{"compound": "ferroelectric Pca2_1 ZrO2(001) film sandwiched between O-terminated RuO2(100) electrodes under short-circuit conditions", "system": "8 cation planes thick, rutile RuO2 strained to fit the film, abrupt single-domain model, polarization counted from cubic fluorite, polarized from bottom to top, with one O moved from the film's outermost layer into the electrode at the top interface, one per 80 Å², neutral cell", "method": "LDA on r2SCAN+rVV10 geometries", "remark": "the same calculation in r2SCAN+rVV10 missed its lab check; an electrode reconstructed; an energy is sensitive to spin; the film's middle turned into the tetragonal phase", "E(O moved into electrode) − E(O on its original site) [eV]": 4.29}
{"compound": "perovskite-phase BaTiO3 with Ca occupying 4 of the Ba sites and Zr occupying 4 of the Ti sites in 8 formula units", "system": "one quasi-random cell, stress-free, space group P1", "method": "DD-PBE0 on r2SCAN+rVV10 geometries", "remark": "not checked against measurements", "theoretical band gap [eV]": 4.35}
{"compound": "gas-phase ion-pair formation e⁻ + ZrCl3(dmae) → ZrCl2(dmae)⁺ + Cl⁻ + e⁻", "system": "dmae: 2-dimethylaminoethoxo", "method": "PBE0-D3(BJ)//ωB97X-D3(BJ)", "remark": "not checked against measurements", "thermodynamic threshold (T = 0 K) [eV]": 7.02}
{"compound": "W(c-CCHCHCHCHCH)* → W* + c-CCHCHCHCHCH* on W(110)", "method": "rev-vdW-DF2", "remark": "this method missed its lab check; an adsorbate's ring lies on the surface, and has nearly left its metal", "activation barrier relative to the adsorbed reactant [eV]": 0.81}
{"compound": "HfZrO4", "space_group": "No. 7", "system": "Hf-site La neighboring an interstitial H atom, polar orthorhombic phase, Hf and Zr in alternate (001) planes, charge +1, spin 1/2, about C1 symmetry", "method": "r2SCAN on HSE06 geometries", "remark": "a lower, rearranged state exists", "sum of H atomic spin populations [electrons]": 0.00, "sum of Hf atomic spin populations [electrons]": -0.02, "sum of La atomic spin populations [electrons]": 0.03, "sum of O atomic spin populations [electrons]": 0.99, "sum of Zr atomic spin populations [electrons]": -0.01}
{"compound": "additional O atom in a-Ru70Ta30", "system": "in one cell, at the highest saddle of the easiest endless path, with nearby atoms Ta 1.96, Ta 1.97, Ru 2.12 Å away, without zero-point energy", "method": "DFT-r2SCAN", "remark": "not checked against measurements; the glass itself settled at a site, which makes this unsure; a most stable site has a host atom moved to another place, and a lower one may have been missed; for H in metallic glasses such barriers are mostly above the measured ones; a learned potential made the glass", "energy barrier to diffusion E_diff [eV]": 1.88}
{"compound": "bare (100) facet of MgO", "system": "ligand transfer O* + NbCl5 → O-NbCl4* + Cl*, which hands Cl to a top Mg atom (originally bonded to 5 O), 1.41 nm² cell", "method": "RPBE//r2SCAN+rVV10", "remark": "not checked against measurements; the ligand ends on another atom", "ΔE_rxn (separated reactants → product) [eV]": 0.10}
{"compound": "hexagonal Pd2Si", "space_group": "No. 189", "system": "Mo diffusion via vacancies, on Pd's site, paired with a vacancy of Pd, rich limits set by the pure elements or spontaneous vacancies, ignoring other compounds", "method": "optB86b-vdW on r2SCAN geometries", "remark": "the same calculation in r2SCAN missed its lab check; diffusion in real samples may be far faster", "diffusion activation energy at the equilibrium vacancy concentration under Pd-rich conditions [eV]": 2.90, "diffusion activation energy at the equilibrium vacancy concentration under Si-rich conditions [eV]": 1.89}
{"compound": "(0001) LaF3", "system": "ligand transfer F* + BCl3 → Cl* + BFCl2, which hands Cl to a top La atom (originally bonded to 9 F; already with 2 Cl in place of as many F), 1.33 nm² cell", "method": "rev-vdW-DF2//r2SCAN+rVV10", "remark": "not checked against measurements; other bonds change too", "reactant adsorption energy before reaction (negative means binding) [eV]": -1.00, "reaction energy ΔE = E(separated products) − E(separated reactants) [eV]": -0.62, "reaction energy from the separated reactants to the adsorbed products, before desorption [eV]": -0.96, "reaction energy of the product desorption step [eV]": 0.34}
{"compound": "bare w-ZnO(10-10)", "system": "Hf atom (bonded to 4 Cl, and to 2 O of the surface) of intact adsorbed HfCl4, coverage 0.75 per nm²", "method": "HSE06 ΔSCF on r2SCAN+rVV10 geometries", "remark": "not checked against measurements; less sure, as electrons probably drifted into a level that the hole pulls down; less sure for a transition metal in a compound", "shift in Hf 4f7/2 core ionisation energy relative to hafnium attached to 4 Cl in HfCl4 gas [eV]": -1.49}
{"compound": "diamond cubic Si", "space_group": "Fd-3m", "system": "B on Si's site next to interstitial Cr, net spin 4 μB at charge +1 and 5 μB at charge 0", "method": "DD-r2SCAN + one-dimensional multiphonon theory with HSE06 coupling", "remark": "from an extrapolated curve; such values missed their lab check badly, and real capture can be far faster", "σp(T = 300 K) for direct multiphonon capture of a hole at a defect of charge 0 [cm²]": 5.6e-15}
{"compound": "α-GaN", "system": "Ga-site Ca neighboring the Ga self-interstitial, in its lowest form at each charge", "method": "DD-r2SCAN", "remark": "not checked against measurements", "relaxation volume in charge state 0 [Å^3]": 29.3, "slope of the defect formation energy versus biaxial strain in the (001) plane (tensile positive) for charge state 0 [meV/%]": -394, "dE_f/dε for uniaxial stress ∥ [100] (ε > 0 in tension, q = 0, min. over orientations) [meV/%]": -190, "strain derivative of the defect formation energy for uniaxial stress along [100] (tensile strain positive), charge state 0, maximum over defect orientations [meV/%]": -78}
{"compound": "a free-standing (111) film of 5 cation layers cut from cubic (fluorite, Fm-3m) CeO2", "system": "with 3 × (O replaced by 2 F) on each face per 51 Å² cell", "method": "r2SCAN+rVV10", "remark": "not checked against measurements", "surface excess stress parallel to the cell edge of length 7.67 Å (positive values indicate tension) [N/m]": -0.18, "surface stress perpendicular to the 7.67 Å cell edge (tensile positive) [N/m]": -0.20, "abs. shear surface stress (along the 7.67 Å cell axis) [N/m]": 0.02}
{"compound": "5-layer stack of H-MoTe2 in AbA BcB CaC AbA CaC stacking", "system": "sites lettered from the bottom, anions in capitals", "method": "rev-vdW-DF2", "remark": "not checked against measurements; sensitive to the choice of valence shells", "perpendicular separation of neighbouring atomic planes across the gap between layers 1 and 2 from the bottom [Å]": 3.437, "perpendicular separation of neighbouring atomic planes across the gap between layers 2 and 3 from the bottom [Å]": 3.439, "perpendicular separation of neighbouring atomic planes across the gap between layers 3 and 4 from the bottom [Å]": 3.442, "perpendicular separation of neighbouring atomic planes across the gap between layers 4 and 5 from the bottom [Å]": 3.440}
{"compound": "reaction AlH2(iPr-amd)* → AlH(iPr-amd)* + H* on Al-terminated Ni2Al3(10-11)", "system": "iPr-amd: N,N'-diisopropylacetamidinate", "method": "harmonic transition-state theory on optB88-vdW//rev-vdW-DF2", "remark": "the same calculation in rev-vdW-DF2 missed its lab check on barriers", "log10 of the rate constant of the forward reaction in s⁻¹ at 200 °C": 9.5, "log10 of the rate constant of the forward reaction in s⁻¹ at 300 °C": 10.5, "log10 of the rate constant of the forward reaction in s⁻¹ at 400 °C": 11.2, "log10(k_rev/s⁻¹) at 300 °C, per site at unit coverages": 5.6, "log10 of the reaction probability per incident gas molecule at 300 °C": 0.0}
{"compound": "Ta4N5", "space_group": "I4/m", "system": "interstitial H, most stable site, H next to 1 N, H taken from H2 gas", "method": "DFT-r2SCAN", "remark": "not checked against measurements", "solution energy without ZPE correction [eV]": 1.20, "solution energy E_sol including zero-point energy [eV]": 1.37}